Calculated properties

compound & theory & remark & result \\
\hline
SbZr on HfO$_{2}$ & r2SCAN with HSE06 band edges & a learned potential made the glass; doubtful & Schottky barrier to the valence band 4.17 eV \\
Ga$_{3}$W on HfSiO$_{4}$ & r2SCAN with HSE06 band edges & a learned potential made the glass; doubtful & Schottky barrier to the valence band 4.51 eV \\
InSb on SiO$_{2}$ & r2SCAN with HSE06 band edges & a learned potential made the glass; doubtful & Schottky barrier to the valence band 5.18 eV \\
1L-PbI$_{2}$ on a Mo (111) electrode & r2SCAN+rVV10 with HSE06 band edges & this method failed a lab check: a barrier's change between two contacts, against spectra & Schottky barrier to the valence band 2.85 eV \\
Pd$_{3}$Ta on HfO$_{2}$ & r2SCAN with HSE06 band edges & a learned potential made the glass; doubtful & Schottky barrier to the valence band 3.44 eV \\
4H-SiC with an Al$_{0.8}$Sr$_{0.2}$O$_{1.4}$ overlayer & r2SCAN with hybrid band edges & a learned potential made the glass & valence-band edge of the semiconductor above that of the insulator 2.85 eV \\
IrZn on Al$_{2}$O$_{3}$ & r2SCAN with HSE06 band edges & a learned potential made the glass; doubtful & Schottky barrier to the valence band 4.18 eV \\
LaMg on HfSiO$_{4}$ & r2SCAN with HSE06 band edges & a learned potential made the glass; doubtful & Schottky barrier to the valence band 5.07 eV \\
HfLu on ZrO$_{2}$ & r2SCAN with HSE06 band edges & a learned potential made the glass; doubtful & Schottky barrier to the valence band 4.30 eV \\
La$_{3}$Ti on HfO$_{2}$ & r2SCAN with HSE06 band edges & a learned potential made the glass; doubtful & Schottky barrier to the valence band 4.57 eV \\
Nb$_{3}$Ir on ZrO$_{2}$ & r2SCAN with HSE06 band edges & a learned potential made the glass; doubtful & Schottky barrier to the valence band 4.03 eV \\
TlW on amorphous ZrO2 & r2SCAN with HSE06 band edges & a learned potential made the glass; doubtful & Schottky barrier to the valence band 3.83 eV \\